DFT results

SG4 run on Ba6PtAu2P in R3, neutral Au-on-P antisite, 40-atom cell finished: DOS within ~0.4 eV of E_F = 0.725 states/eV per atom
HSEsol run on Sr2As in I4/mmm, (100) surface, 4.8 Å film (remark: doubtful: the gap is so narrow that the bands may be crossed or inverted) finished: computed direct band gap = 0.621 eV